First-principles data

## FePdSb6 (Pn-3)
r2SCAN+rVV10 results
shear modulus: 59 GPa
Young's modulus: 147 GPa

## NaInO2 (R-3m)
r2SCAN results
shear modulus: 64 GPa
Young's modulus: 159 GPa

## NaFeO2 (R3, no. 146)
r2SCAN results
shear modulus: 21 GPa
Young's modulus: 54 GPa

## MnCoGa (P-3m1, no. 164)
r2SCAN results
shear modulus: 64 GPa
Young's modulus: 165 GPa